DFT results

Within HSE06 hybrid DFT, Cs$_{2}$CaMgAs$_{2}$ [P$\bar{4}$m2] (remark: without LO-TO splitting) is found to have a maximum zone-center phonon frequency (no LO-TO splitting) of 242 1/cm.
Within HSE06 hybrid DFT, CaIrCuSi$_{2}$ [I$\bar{4}$m2] (remark: without LO-TO splitting) is found to have a maximum zone-center phonon frequency (no LO-TO splitting) of 408 1/cm.
wurtzite BeS [P63mc] (at 16 GPa) was studied in DFT-LDA, where its calculated E$_{g}$ equals 2.77 eV. Experiment gives BeS (F-43m) at ambient pressure a band gap of 5.5 eV.
Rb$_{2}$PoI$_{6}$ [I4/m] was studied in DFT (PBEsol), where its atomic volume equals 43.1 A^3/atom.